Computed values

- bare (110)-oriented molybdenum surface, surface Mo atom (bonded to 10 Mo, and to O of the adsorbate; 0.1 Å above the adsorbate-free surface's top heavy atom; one of 2 alike) beside the adsorbed product of the step OMe* → O* + CH3* (earlier: OMe is adsorbed alone), areal coverage of 0.89 per square nanometer: r2SCAN+rVV10 (remark: the product may have lower forms) minimum Mo–Mo bond length 2.70 Å, longest Mo-Mo bond distance 3.14 Å, molybdenum–oxygen bond distance to the adsorbate 2.03 Å